Within optB86b-vdW on r2SCAN geometries, Cr diffusing by the vacancy mechanism in HfB₂ in P6/mmm, #191 (substitutional on the Hf site, paired with a Hf vacancy, chemical potentials limited by the elemental phases or spontaneous vacancy formation, competing compounds neglected) (remark: the same calculation in r2SCAN missed its lab check; may not be converged with the cell's size; diffusion in real samples may be far faster) is found to have a Hf-rich activation energy for diffusion via equilibrium vacancies of 10.00 eV and a B-rich activation energy for diffusion via equilibrium vacancies of 6.87 eV.

Within PBEsol on r2SCAN geometries, Cu migration by the vacancy mechanism in RhAl in Pm-3m (on Rh's site, paired with a vacancy of Rh) (remark: not checked against measurements; an upper bound; activation energies built on it missed their lab check) is found to have a 3D migration barrier of 3.46 eV and a highest saddle-point energy for solute jumps, relative to the most stable solute–vacancy pair of 2.37 eV.

Within TASK, the H interstitial at Si₃N₄/polar Al₀.₂₅Ga₀.₇₅N interfaces (Si₃N₄ side of interface 2 between N-polar Al₀.₂₅Ga₀.₇₅N(0001̄) and amorphous Si₃N₄, depth 5.7 Å, coordinated by 1 N in the +1 charge state and 1 Si in the -1 state) (remark: one site in one model; one charge is only metastable; its rebonding leaves an atom further out short of a bond; the defect moves or rebonds away from this site; the H stays a proton, with its electrons on the stack's own atoms; its depth differs with its charge; the same calculation in HSE06 missed its lab check) is found to have a Fermi level position above the Al₀.₂₅Ga₀.₇₅N VBM where the stable charge state changes between 0 and -1 of 0.22 eV.

Within ωB97M-V/SMD//B3LYP-D4, the aqueous cleavage of the Si-Si bond of SiH-Si at a corner of a ten-atom cage cut from silicon and capped with H, as on a (111) face (a cluster model of silicon) by OH⁻ (3 further explicit waters, etchant at 1 mol/L, associative path) (remark: this method missed its lab check; the change with temperature is unreliable) is found to have a largest free energy barrier at 80 °C measured from the reactants or any preceding minimum of 67.9 kJ mol⁻¹ and a log10 k (Eyring, per bond, k in s⁻¹, 80 °C, 1 M etchant) of 2.8.

amorphous Ti54N36O10 (melt-quenched) was studied in DFT (PBEsol) (remark: one sample is partly crystalline; a learned potential made the glass), where its smallest distance between two oxygen atoms equals 2.44 Å, its d_min(O–N) equals 2.49 Å, its d_min(O–Ti) equals 1.86 Å, its smallest distance between two nitrogen atoms equals 2.50 Å, its d_min(N–Ti) equals 1.83 Å and its smallest distance between two titanium atoms equals 2.44 Å.

Within r2SCAN with HSE06 band edges, interstitial Ag in HfZrO4 in P21 (an ordered alloy, in the growth that favours it most, with chemical potentials relative to the elements of 0 eV for Ag) (remark: a lower state may be missing; not checked against measurements) is found to have a formation energy in the +3 charge state with the Fermi level at the valence band maximum of 0.45 eV, a formation energy in the +2 charge state with the Fermi level at the valence band maximum of 1.42 eV, a formation energy in the +1 charge state with the Fermi level at the valence band maximum of 2.84 eV, a formation energy in the 0 charge state with the Fermi level at the valence band maximum of 7.38 eV and a formation energy (E_F = E_g/2) of 5.69 eV.

The etch step (*Si)2(*SiF)SiF + HF(g) → (*Si)2SiF2 + *SiHF (HF breaking the Si-Si dimer bond) on silicon (100)-(2×1) with a single fluorine on each dimer atom (lateral cell area of 1.18 nm²) was studied in rev-vdW-DF2//r2SCAN+rVV10 (remark: r2SCAN+rVV10 missed its lab check on barriers), where its forward activation barrier starting from the adsorbed reactant equals 1.45 eV.

Ca+Nb co-substituted ZrO₂ with the tetragonal P42/nmc structure (cation-site fractions: 6.25% Ca, 12.5% Nb) (fully relaxed, single Zr₂₆Nb₄Ca₂O₆₄ SQS) was studied in r2SCAN+rVV10 (remark: this method missed its lab check), where its E − E_Pca2_1 equals 15.0 meV per formula unit.